am-InGaZnO4, O atom (bonded to 1 In, 1 Ga and 1 Zn; 3.75 Å from the defect) at interstitial H (charge -1; as a hydroxyl; nearest metals Zn at 2.4 Å, Zn at 2.5 Å, Zn at 2.6 Å, In at 2.6 Å and Ga at 2.8 Å) by LAK on r²SCAN geometries (remark: such values missed their lab check; a learned potential made the glass; it may ionize in a larger cell; metals trap two of the electrons, and in HSE06 such forms are almost never as stable as charge +1; the sign means little, as η is near 1) -> C_Q (e²qQ/h) of ¹⁷O -4.78 MHz
amorphous Si3N4 with 4.3 NH2 and 4.3 NH per nm², reaction N-H* + HfCp(NMe2)3 → N-Hf(C5H5)(NMe2)2* + HNMe2 (HfCp(NMe2)3 = (cyclopentadienyl)tris(dimethylamido)hafnium) at a full inhibitor layer of hexafluoroacetylacetone (enol) (bound by Hhfac + NH2* → C5HO2F6* + NH3; 1.7 per nm²), 1.16 nm² cell, gas at 10 Pa by transition-state theory on rev-vdW-DF2//r²SCAN+rVV10 (remark: not checked against measurements; an unconfirmed saddle; its edge-sharing tetrahedra may be unusually reactive; one patch of a glass that a learned potential made; the slab has a lower form; with estimated vibrations) -> Arrhenius activation energy for reaction from the adsorbed state (250 °C) 2.02 eV, log10 of the rate constant from the adsorbed state in s⁻¹ at 250 °C -8.5, log10 of the reactive uptake coefficient at 250 °C -26.1
cubic Cu [Fm-3m, #225], molybdenum as a solute on the (100) face, Mo adatom at the step of unreconstructed vicinal (9 -1 1), 11.4 Å wide terraces, one Mo every 7.6 Å along the [011] step direction by RPBE on rescaled PBEsol geometries (remark: relaxed with another moment than this method's) -> Mo site moment, m(Mo) 3.2 Bohr magnetons
V_O in TiN(001)/m-HfO2(010)/TiN(001) with 3.7×10¹⁴ cm⁻² extra O, in monoclinic HfO2, 6.7 Å from the outermost electrode layer at interface 2, site with 3 Hf nearest neighbours, areal density 9.4×10¹³ cm⁻² by hybrid DFT (HSE06) (remark: one site in one model; the charge is unsure) -> charge state q(E_F = E_F,electrode) 2 e
gaseous MoF5(NHtBu), name: (tert-butylamido)pentafluoromolybdenum by ωB97M-V//ωB97X-D3(BJ) (remark: not checked against measurements; the ion is at best metastable) -> adiabatic ionization energy (AIE) 9.47 eV
W substituting for one Ti atom at a depth of 4.0 Å in Al-terminated Al3Ti(110) by BEEF-vdW on rescaled rev-vdW-DF2 geometries (remark: the same calculation in rev-vdW-DF2 missed its lab check on pure metals) -> W_Ti defect formation energy with chemical potentials from solid W and solid Ti 0.64 eV
wurtzite Al0.75Sc0.25N with 16.7% La on the cation sublattice, cell and ions relaxed to zero stress, single Al28Sc12La8N48 SQS cell by DFT (r2SCAN) (remark: the same calculation in r2SCAN+rVV10 missed its lab check) -> k_t² 10.8 %
pristine Ru(0001), reaction TiCl4 → TiCl4* (between the inhibitors) at a full inhibitor layer of bis(dimethylamino)dimethylsilane (bound by SiMe2(NMe2)2 → SiC6H17N2* + ½ H2; 1.9 per nm²), 10 Pa gas pressure, 1.57 nm² cell by transition-state theory on rev-vdW-DF2//r²SCAN+rVV10 (remark: not checked against measurements; from a constrained structure, not a true saddle; the adsorbed precursor is ionized, so this holds only at about one per cell; the inhibitors move aside, over an unknown barrier; the top may be a constrained point on the way into the layer; with estimated vibrations) -> Arrhenius activation energy for reaction from the adsorbed state (250 °C) 0.42 eV, log10 of the rate constant from the adsorbed state in s⁻¹ at 250 °C 9.0
monoclinic HfO2 [P21/c, #14], Sr(Hf) by hybrid DFT (HSE06) (remark: this charge state isn't settled) -> nearest-neighbor Sr-O distance (charge state +2) 2.30 Å, Sr off-site displacement, q = +2 0.77 Å, nearest-neighbor Sr-O distance (charge state 0) 2.26 Å, Sr off-site displacement, q = 0 0.18 Å, nearest-neighbor Sr-O distance (charge state -2) 2.26 Å, Sr off-site displacement, q = -2 0.09 Å
amorphous oxide of In and Zn in the atomic ratio 1:2, O atom (bonded to 2 In and 1 Zn; 3.98 Å from the defect) at an O vacancy (charge 0; the missing O was bonded to 1 In and 3 Zn; nearest metals In at 1.9 Å, Zn at 2.0 Å, Zn at 2.5 Å, Zn at 2.6 Å and Zn at 3.3 Å) by DFT (r2SCAN) (remark: not checked against measurements; a learned potential made the glass; the structure isn't a minimum in HSE06; includes a lasting rearrangement of the glass; with the core hole its sign may differ) -> initial-state chemical shift of the O 1s binding energy from its mean in the defect-free film -0.29 eV, initial-state ΔBE(O 1s) vs. the same atom without the defect -0.17 eV
am-Ga2O3, O atom (neighbours Ga at 1.88 Å (which has 5 O), Ga at 1.91 Å (5 O), Ga at 1.99 Å (5 O)), pristine, quenched model 1 by DFT (r2SCAN) (remark: not checked against measurements; a learned potential made the glass) -> initial-state chemical shift of the O 1s binding energy from its mean in the defect-free film -0.80 eV
one hydrogen atom per cell adsorbed on CsCl-type RuSi(110), 96 Å² surface supercell by DFT (r2SCAN) (remark: not checked against measurements; a wider cell would probably scatter more) -> fraction of reflected electrons with conserved in-plane wavevector 0.97, share of reflected electrons that change band 0.14